According to AM05, ScTe [P63/mmc] has a DOS within ~0.4 eV of EF of 0.683 states/eV per atom.